Calculated properties

bare rutile TiO2(110), ordered monolayer of the phosphonic acid C10H6F17O3P (R-PO(OH)2 → RPO3H* + H*, R = 1H,1H,2H,2H-perfluorodecyl, H* on a surface anion), 2.09 molecules per nm², 2 per cell by optB88-vdW on rev-vdW-DF2 geometries (remark: this kind of calculation missed its lab check; sensitive to the slab's thickness; such changes were mostly too negative) → change in work function on coating (the step in the vacuum level, with no band bending) -0.07 eV
otherwise H-terminated Si(110), band of the Si-O stretch of OH bonded to Si (mixed with the bend of OH bonded to Si; motion of the slab's own bonds; one mode per cell) at the reacting site after the step H2O(g) → OH* + H* (at two bonded surface atoms (bare Si and bare Si)), in-plane cell area of 1.3 nm² by r2SCAN+rVV10 (remark: the product may have lower forms) → mean length of the stretching bonds 1.662 Å, Cartesian force constant between the bond's two atoms (along the bond) 23.7 eV/Å², share of the named motion in the band 65 %
amorphous In-Zn oxide (In:Zn = 1:5), O atom (bonded to 3 Zn; to 4 Zn without the defect; 3.76 Å from the defect) at an O vacancy holding one H (charge +1; as H on metal; the missing O was bonded to 1 In and 3 Zn; nearest metals In at 2.0 Å, Zn at 2.1 Å, Zn at 2.3 Å, Zn at 3.1 Å and Zn at 3.2 Å) by DFT-r2SCAN (remark: such values missed their lab check; a learned potential made the glass) → quadrupole coupling C_Q of ¹⁷O 4.63 MHz, field-gradient asymmetry η 0.59
gaseous AlH2(OiPr), name: dihydrido(isopropoxo)aluminium by binary-encounter-Bethe (BEB) theory on Hartree-Fock orbitals with an ωB97M-V threshold (remark: not checked against measurements) → total electron-impact ionization cross section at 12 eV 0.209 Å²
gaseous CoH(cod), name: (1,5-cyclooctadiene)hydridocobalt by binary-encounter-Bethe (BEB) theory on Hartree-Fock orbitals with an ωB97M-V threshold (remark: not checked against measurements; a ground state's spin is unsure) → peak total electron-impact ionization cross section 21.9 Å², electron energy at the peak of the ionization cross section 80 eV
reaction Ti(CH3)2Cp2* → Ti(CH2)(CH3)Cp2* + H* on Si-terminated C54-TiSi2(111) precovered with 13.2 H per nm², in-plane cell area 1.82 nm² by harmonic transition-state theory on r2SCAN+rVV10//rev-vdW-DF2 (remark: the same calculation in rev-vdW-DF2 missed its lab check on clean surfaces' barriers; the surface itself rearranges; the layer rearranges into a lower form than its reference; the layer has a lower arrangement that the search missed; the barrier may be too high, as the path starts above the reactants' lowest state; counts from the reactant's rearranged layer; the top may be too high, as its layer is in a higher form than the reactant's; the search may have missed a lower arrangement of the layer; may include a further rebuilding of the surface; only an estimate, as no saddle converged; may be too fast, as any rise to the separated fragments isn't counted) → log10 of the forward rate constant in s⁻¹ (200 °C) -8.9, log10 of the forward rate constant in s⁻¹ (300 °C) -5.2, log10 of the forward rate constant in s⁻¹ (400 °C) -2.5
antipolar Pbca ZrO2 (010) slab in vacuum (6 cation layers), Miller indices referred to a 10.1 × 5.3 × 5.1 Å cell, 5 H2O adsorbed per 51 Å² surface cell on each side by r2SCAN on r2SCAN+rVV10 geometries (remark: the same calculation in r2SCAN+rVV10 missed its lab check; the bare film is only metastable) → energy change from the bare film (per H2O taken up, negative if favorable) -1.278 eV
YF3(010) surface, ligand transfer F* + Si(CH3)4 → CH3* + SiF(CH3)3, which hands CH3 to a top Y atom (originally bonded to 8 F), surface area of 1.66 nm² per cell by transition-state theory on rev-vdW-DF2//r2SCAN+rVV10 (remark: r2SCAN+rVV10 missed its lab check on barriers) → log10 of the rate of crossing the barrier in s⁻¹ (from the gas at 1 Torr, per free site, 150 °C) -23.8, log10 of the rate of crossing the barrier in s⁻¹ (from the gas at 1 Torr, per free site, 250 °C) -19.2, log10 of the rate of crossing the barrier in s⁻¹ (from the gas at 1 Torr, per free site, 350 °C) -16.0, log10 of the rate constant of crossing the barrier in s⁻¹ (from the adsorbed state, 150 °C) -15.6, log10 of the rate constant of crossing the barrier in s⁻¹ (from the adsorbed state, 250 °C) -10.5, log10 of the rate constant of crossing the barrier in s⁻¹ (from the adsorbed state, 350 °C) -7.0
a-Si3N4 with NH2 and NH surface densities of 4.3 and 4.3 nm⁻², band of the rock of CH3 bonded to N (the 3rd highest in wavenumber of 4 such; 3 modes per cell) at the reacting site after the step N-H* + Hf(NMe2)4 → N-Hf(NMe2)3* + HNMe2, in-plane cell area of 1.2 nm² by rev-vdW-DF2 (remark: not checked against measurements; one small patch, and a learned potential made the glass; the product may have lower forms) → infrared intensity (per cell, field normal to the surface) 1.6 km/mol
reaction SiCl* → Cl* + Si* on Ni-terminated δ-Ni2Si(100) (axes b < a < c) precovered with 15.3 Si per nm², in-plane cell area 1.05 nm² by RPBE//rev-vdW-DF2 (remark: the surface itself rearranges; the barrier may be too high, as the path starts above the reactants' lowest state) → activation barrier from the adsorbed reactant 0.93 eV
fully strained Al0.25Ga0.75N on (0001) GaN, Al atom (bonded to 4 N at 1.85 to 2.13 Å; 2.0 Å from the defect's centre; 3.3 Å into the Al0.25Ga0.75N from the interface at the Ga face (0001) of GaN) at interstitial H (charge +1; 5.3 Å into the Al0.25Ga0.75N from the interface at the Ga face (0001) of GaN) in a stack by r2SCAN ΔSCF on HSE06 geometries (remark: atoms' shifts narrowly missed their lab check; one small model of the interface; the alloy is an ordered stand-in; the frozen core made Al's shifts 12% off in test molecules) → core-level Al 2p binding-energy shift (relative to the mean line inside the Al0.25Ga0.75N without the defect) 0.96 eV
reaction Ta((CH3)3CN)(N(CH3)2)2(NH2)* → Ta((CH3)3CN)(HN(CH3)2)(N(CH3)2)(NH)* on N-terminated ε-TaN(10-11) by optB88-vdW//rev-vdW-DF2 (remark: the same calculation in rev-vdW-DF2 missed its lab check; the barrier may be far too high, as the path may not begin at the reactant's lowest pose) → activation barrier from the adsorbed reactant 1.37 eV
Ru (Fm-3m), under a constant hydrostatic tension of 2 GPa, in tension along [111], other stresses relaxed, stress and strain counted from the hydrostatic state by DFT-PBEsol (remark: past the first instability in r2SCAN) → true tensile stress (at 5% tensile strain) 26.2 GPa, true tensile stress (at 7.5% tensile strain) 35.8 GPa, true tensile stress (at 10% tensile strain) 43.1 GPa, true tensile stress (at 12.5% tensile strain) 48.1 GPa, true tensile stress (at 15% tensile strain) 51.2 GPa, true tensile stress (at 17.5% tensile strain) 52.6 GPa
amorphous ternary oxide containing gallium and zinc in a mole ratio of 1 to 1, O atom (bonded to 2 Ga and 1 Zn at 1.85 to 1.96 Å), defect-free, melt-quenched sample 4 by r2SCAN with semicore states (remark: such values missed their lab check; a learned potential made the glass) → quadrupole coupling C_Q of ¹⁷O 5.81 MHz
Ge(OH)3–OGe(OH)3 + H2O (aqueous Ge–O cleavage, GeO2 cluster model), cluster-continuum, 1 added explicit waters, pure H2O, addition–elimination via an adduct by r2SCAN-D4/SMD//B3LYP-D4 (remark: this method missed its lab check) → Gibbs energy barrier at 25 °C (largest rise from the reactants or any minimum reached first) 54.6 kJ/mol, log10 of the Eyring rate per bond in s⁻¹ (25 °C, in pure water) 3.2
Ru solute at the Σ9(114)[1-10] STGB in fcc Ir, 1.25 nm² per solute atom by RPBE (remark: only its sign in r2SCAN was checked against measurements; the parted cell's thin grains changed as it relaxed) → Rice-Wang change in the work of separation per solute atom (negative if embrittling) (solute at its most stable site on either fracture surface) -0.10 eV
C2H6 adsorbed at the a-HfO2 surface with an F density of 6.7 per nm², molecularly adsorbed at 0.84 per nm² by r2SCAN+rVV10 (remark: one small patch, and a learned potential made the glass; the surface is metastable, as it has a lower form) → shortest bond from adsorbate H to surface Hf 2.59 Å, largest change in C-H bond length on adsorption 0.006 Å, largest change in C-C bond length on adsorption 0.000 Å
La2O3(0001) (hexagonal, hydroxylated, 10.0 OH/nm²), surface O atom (bonded to 2 H and La; donating an H bond to O; 0.7 Å above the adsorbate-free surface's top heavy atom) beside reacted SiHCl3 (split into Cl2HSi (on O) and Cl (on La)), at a coverage of 0.83/nm² by HSE06 ΔSCF on r2SCAN+rVV10 geometries (remark: its lab check passed, but had no case like this; one of several forms of this termination; the surface is metastable, as it has a lower form; other products may be lower; a little less sure, as it converged slowly) → core-level O 1s binding energy (from the vacuum level of the adsorbate-free surface, calibrated to one measured line) 536.13 eV
zinc-blende GaAs (F-43m), N on As's site next to Si on As's site, charge -1, Cs symmetry, local vibrational mode: the highest of 6 by DFT-r2SCAN → harmonic wavenumber 466 cm-1, harmonic wavenumber (64-site cell, one k-point) 471 cm-1, harmonic wavenumber (¹⁵N in place of ¹⁴N at the defect's N) 452 cm-1
breaking of the Si-C bond by H2O attack on Si(CH3)(OH)2-CH3 (a molecular model of low-k organosilicate) in aqueous media, 3 additional explicit waters, pure water, dissociative mechanism by r2SCAN-D4/SMD//B3LYP-D4 (remark: this method missed its lab check; no saddle was found, so a constrained structure stands in for it) → Gibbs energy of the second transition state relative to the separated reactants (Si-O forms, 25 °C) 104.5 kJ/mol
the reactant complex of the gas-phase ligand exchange Hf(CH3)Cl3 + Al(CH3)3 → Hf(CH3)2Cl2 + Al(CH3)2Cl, singlet by ωB97M-V//ωB97X-D3(BJ) (remark: not checked against measurements) → enthalpy at 298 K relative to the separated reactants -76.4 kJ/mol
reaction AlH3(N(CH3)3)* → AlH3* + N(CH3)3* on Al-terminated θ-CuAl2(001) precovered with 1.1 iPr-amd per nm², 1.83 nm² cell, iPr-amd: N,N'-diisopropylacetamidinate by r2SCAN+rVV10//rev-vdW-DF2 (remark: the same calculation in rev-vdW-DF2 missed its lab check on clean surfaces' barriers) → activation barrier from the adsorbed reactant 0.79 eV, energy of the transition state relative to the gas-phase reactant -0.85 eV
beta-Ga2O3, Ga-site vacancy next to a Be-for-Ga substitution, charge -1, spin 1/2, on the Ga site with 4 O at a mean 1.84 Å and the Ga site with 6 O at a mean 2.00 Å, about C1 symmetry, nucleus: O with 1 O at 1.30 Å and 1 Ga at 1.97 Å, 1.3 Å from the atom with the most spin by r2SCAN on HSE06 geometries (remark: this charge is never the stable one; the ground state is unsure; in a test radical the isotropic part was over 25% off the all-electron value) → isotropic ¹⁷O hyperfine coupling a -62.9 MHz, axial ¹⁷O hyperfine coupling b (A∥ = a + 2b) -77.4 MHz
bare Al(111), ordered monolayer of the carboxylic acid C13H26O2 (R-COOH → RCOO* + ½ H2, R = dodecyl), 4.15 molecules per nm², 2 per cell by r2SCAN+rVV10 on rev-vdW-DF2 geometries (remark: not checked against measurements; a thicker slab binds a little more weakly) → reaction energy per molecule (from the uncoated surface and the gas, negative if favourable) -2.72 eV